First-principles data

According to DFT (r2SCAN), a Ga atom (bonded to 5 O; to 4 O without the defect; 3.67 Å from the defect) at an O vacancy (charge 0; the missing O was bonded to 2 In and 1 Zn; nearest metals In at 1.8 Å, In at 1.9 Å, Zn at 2.0 Å, Ga at 3.0 Å and Zn at 3.4 Å) in a-InGaZnO₄ (cooling rate 3 K/ps) (remark: not checked against measurements; a learned potential made the glass; with the core hole its sign may differ) has an initial-state Ga 1s binding-energy shift (relative to its element's mean in the defect-free film) of -0.28 eV and an initial-state Ga 1s binding-energy shift (relative to the same atom without the defect) of -0.12 eV. At the DFT (r2SCAN) level, a Ga atom (bonded to 4 O; 3.67 Å from the defect) at interstitial H (charge +1; as a hydroxyl; nearest metals Zn at 2.5 Å, In at 2.5 Å, Zn at 2.7 Å, In at 2.8 Å and Ga at 3.5 Å) in amorphous indium gallium zinc oxide with an atomic ratio of In:Ga:Zn = 3:1:2 (remark: not checked against measurements; a learned potential made the glass; includes a lasting rearrangement of the glass; without the cell's charged background, about 0.2 eV higher per unit of positive charge; with the core hole its sign may differ) shows an initial-state Ga 1s binding-energy shift (relative to its element's mean in the defect-free film) of 0.22 eV and an initial-state Ga 1s binding-energy shift (relative to the same atom without the defect) of 0.23 eV. According to DFT (r2SCAN), a Ga atom (bonded to 4 O; 2.66 Å from the defect) at an O vacancy (charge +2; the missing O was bonded to 3 Ga; nearest metals Ga at 1.9 Å, Ga at 2.0 Å, Ga at 2.1 Å, Ga at 2.7 Å and Ga at 2.9 Å) in amorphous Ga₂O₃ (a-Ga₂O₃) (remark: not checked against measurements; a learned potential made the glass; without the cell's charged background, about 0.2 eV higher per unit of positive charge; with the core hole its sign may differ) has an initial-state Ga 1s binding-energy shift (relative to its element's mean in the defect-free film) of 0.17 eV and an initial-state Ga 1s binding-energy shift (relative to the same atom without the defect) of -0.15 eV. At the DFT (r2SCAN) level, a Ga atom (bonded to 5 O; to 4 O without the defect; 2.43 Å from the defect) at interstitial H (charge -1; as a hydroxyl; nearest metals Ga at 2.4 Å, Zn at 2.6 Å, In at 2.9 Å, Zn at 3.0 Å and Zn at 3.0 Å) in amorphous indium gallium zinc oxide with an atomic ratio of In:Ga:Zn = 1:3:2 (remark: not checked against measurements; a learned potential made the glass; metals trap two of the electrons, and in HSE06 such forms are almost never as stable as charge +1; includes a lasting rearrangement of the glass; without the cell's charged background, about 0.2 eV higher per unit of positive charge; with the core hole its sign may differ) shows an initial-state Ga 1s binding-energy shift (relative to its element's mean in the defect-free film) of -0.33 eV and an initial-state Ga 1s binding-energy shift (relative to the same atom without the defect) of -0.33 eV.